{"formula": "As-vacancy defect near the interface of pseudomorphically strained Al0.25Ga0.75As on GaAs(001)", "case": "3.5 Å into the GaAs from interface 1, at a site bonded to 4 Ga", "xc": "HSE06", "remark": "one site in one model; a metastable level; this method missed its lab check", "thermodynamic charge transition level ε(+1/0) referenced to the Al0.25Ga0.75As valence band maximum [eV]": 0.89, "energy from the +1/0 defect transition level up to the Al0.25Ga0.75As CBM [eV]": 0.68, "thermodynamic charge transition level ε(0/-1) referenced to the GaAs valence band maximum [eV]": 0.60, "energy from the 0/-1 defect transition level up to the GaAs CBM [eV]": 0.65, "thermodynamic charge transition level ε(0/-1) referenced to the Al0.25Ga0.75As valence band maximum [eV]": 0.74, "energy from the 0/-1 defect transition level up to the Al0.25Ga0.75As CBM [eV]": 0.83}